DFT results

r2SCAN+rVV10 with HSE06 band edges gives a c-BN(100)/SrHCl(001) junction a valence-band edge of the film above that of the substrate of 0.721 eV and a conduction-band edge of the film above that of the substrate of 1.47 eV. r2SCAN+rVV10 predicts that a film of Au(100) on NaRhO2(10-14) (remark: this method failed a lab check: work of separation) has a work of interfacial separation of 1.25 J/m^2. r2SCAN+rVV10 with HSE06 band edges predicts that R-3c Al2O3(01-12) on P41212 SiO2(001) has a valence-band edge of the film above that of the substrate of 0.513 eV and a conduction-band edge of the film above that of the substrate of 1.15 eV. r2SCAN+rVV10 with HSE06 band edges predicts that P-3m1 Ta2C(10-10) on P63mc AlN(10-10) (remark: this method failed a lab check: a barrier's change between two metals on one substrate) has an n-type barrier height of 2.59 eV and a p-type barrier height of 3.06 eV. r2SCAN+rVV10 with HSE06 band edges gives Fm-3m Pt(111) on R-3c InF3(01-12), fit 2 (remark: this method failed a lab check: a barrier's change between two metals on one substrate) an n-type barrier height of 1.82 eV and a p-type barrier height of 4.62 eV. r2SCAN+rVV10 predicts that a film of K(100) on MgSb2O6(001) (remark: this method failed a lab check: work of separation) has a work of interfacial separation of 2.51 J/m^2. r2SCAN+rVV10 gives R-3 MgPSe3(0001) on I-42d CuInSe2(101) a work of interfacial separation of 0.179 J/m^2, a shortest interatomic distance across the interface of 3.39 angstrom and an interface dipole potential step ΔV of -0.0381 eV. HSE06 with r2SCAN's spin-orbit shift gives a SiH/BiTeBr van der Waals heterostructure a calculated band gap of the bottom layer of 1.41 eV and a calculated band gap of the top layer of 2.91 eV. r2SCAN+rVV10 with HSE06 band edges predicts that F-43m CdSe(100) on Pnnm OsP2(101) has a valence-band edge of the film above that of the substrate of -0.520 eV and a conduction-band edge of the film above that of the substrate of -0.506 eV. r2SCAN+rVV10 with HSE06 band edges predicts that a film of Ta(110) on MgF2(110) has an n-type barrier height of 2.66 eV. r2SCAN with HSE06 band edges gives the InAs(110)–Er interface (remark: this method failed a lab check: a barrier's change between two contacts on one III–V crystal; this method failed a lab check: a barrier's change between two nitrides or other such compounds on Si or Ge; 4f levels left out) an n-type barrier height of -0.412 eV and a p-type barrier height of 0.662 eV. r2SCAN+rVV10 with HSE06 band edges predicts that a SnO2(100)/NbBO4(110) junction has a valence-band edge of the film above that of the substrate of 0.0610 eV and a conduction-band edge of the film above that of the substrate of -1.39 eV. r2SCAN gives cubic dititanium carbide a total magnetic moment per atom of 0.00 μB/atom. r2SCAN gives Fe6Al2H (Fm-3m, #225) a density ρ of 6.54 g/cm3, a signed distance to the hull of all other phases (positive above) of 5 meV atom⁻¹, a cohesive energy (E_coh) of 4.33 eV/atom and a density of states at the Fermi level of 0.38 per eV per atom. r2SCAN+rVV10 predicts that Fm-3m TiN(100) on Pm-3m SrTiO3(100), fit 2 (remark: this method failed a lab check: work of separation) has a work of interfacial separation of 1.51 J/m^2. r2SCAN+rVV10 gives a film of Ti5Si4(100) on Li2S(111) a shortest interatomic distance across the interface of 2.47 angstrom and an interface dipole potential step ΔV of 1.87 eV. r2SCAN+rVV10 gives Fm-3m CaSe(100) on P-3m1 BaMg2Bi2(0001), fit 2 a work of interfacial separation of 0.744 J/m^2, a shortest interatomic distance across the interface of 2.67 angstrom and an interface dipole potential step ΔV of -0.727 eV. r2SCAN+rVV10 predicts that a film of Cu(001) on Mo2N(100) has a work of separation (WoS) of 2.97 J/m^2, an interfacial work of adhesion (bounded above by 2γ of the metal) of 2.97 J/m^2, an equilibrium wetting angle θeq of 61.9 deg and an equilibrium interfacial distance d0 of 2.05 angstrom. r2SCAN gives the (100) surface of beta-MgPd3 (Pm-3m) a surface energy of 1.57 J/m^2. r2SCAN+rVV10 predicts that HgGa2O4 (Fd-3m, #227) has a bulk modulus of 181 GPa. r2SCAN+rVV10 gives a film of Ta2Si(101) on MgO(100) a shortest interatomic distance across the interface of 2.14 angstrom and an interface dipole potential step ΔV of 2.10 eV. r2SCAN+rVV10 with HSE06 band edges gives a MgI2(0001)/Ge2As2Te5(0001) junction a valence-band edge of the film above that of the substrate of -2.03 eV and a conduction-band edge of the film above that of the substrate of 1.66 eV. r2SCAN+rVV10 with HSE06 band edges predicts that a KCl(100)/GaSb(110) junction, coincidence cell 2 has a valence-band edge of the film above that of the substrate of -2.86 eV and a conduction-band edge of the film above that of the substrate of 3.12 eV. r2SCAN+rVV10 with HSE06 band edges gives the ML PtS2/TaS2 interface (remark: this method failed a lab check: a barrier's change between two contacts, against spectra) an n-type barrier height of 1.64 eV and a p-type barrier height of 1.01 eV.